| compound | system | theory | remark | mean initial-state Zr 3d binding-energy shift (relative to the mean line 3 to 5.5 Å from the metal in the orthorhombic Hf0.5Zr0.5O2) [eV] | lowest initial-state Zr 3d binding-energy shift (relative to the mean line 3 to 5.5 Å from the metal in the orthorhombic Hf0.5Zr0.5O2) [eV] | highest initial-state Zr 3d binding-energy shift (relative to the mean line 3 to 5.5 Å from the metal in the orthorhombic Hf0.5Zr0.5O2) [eV] |
|---|---|---|---|---|---|---|
| orthorhombic Hf0.5Zr0.5O2 between W(001) electrodes | model's 7 Zr atoms bonded to six O in the orthorhombic Hf0.5Zr0.5O2 in a stack | PBEsol on r²SCAN geometries | atoms' shifts narrowly missed their lab check; one small model of the interface; the shift's zero is unsure by a few tenths of an eV | -0.25 | -0.48 | -0.08 |
| TiN(111)/o-Hf0.5Zr0.5O2/TiN(111) capacitor with 5.6 excess O atoms/nm² | model's 4 Zr atoms bonded to six O in the orthorhombic Hf0.5Zr0.5O2 in a stack | PBEsol on r²SCAN geometries | atoms' shifts narrowly missed their lab check; one small model of the interface; the oxide has a head-to-head domain wall; the shift's zero is unsure by a few tenths of an eV | -0.20 | -0.37 | -0.08 |